First-principles data

Task: estimate the HSE06 hybrid DFT result for Au$_3$GaSr [P4/nmm, tetragonal] (remark: doubtful: it includes the strain energy of another functional's geometry).
Answer: formation energy -0.55 eV per atom

Task: estimate the WC result for neutral V$_\text{Ba}$ in BaCu [R$\bar{3}$m, rhombohedral] (supercell of 28 atoms) (remark: doubtful: the average over energy may be far from the value at the Fermi level itself, and can even change the other way).
Answer: density of states within about 0.4 eV of the Fermi level 0.655 states/eV per atom